1. glassy InGaZnO4, Zn atom (bonded to 4 O; 3.39 Å from the defect) at an O vacancy holding one H (charge -1; as H on metal; the missing O was bonded to 3 In and 1 Zn; nearest metals Zn at 1.5 Å, Zn at 1.7 Å, Zn at 1.8 Å, Zn at 2.4 Å and Zn at 3.2 Å): HSE06 on r2SCAN geometries (remark: such values missed their lab check; a learned potential made the glass; metals trap two of the electrons, and in HSE06 such forms are almost never as stable as charge +1; includes a lasting rearrangement of the glass) ⁶⁷Zn quadrupolar coupling constant C_Q -20.2 MHz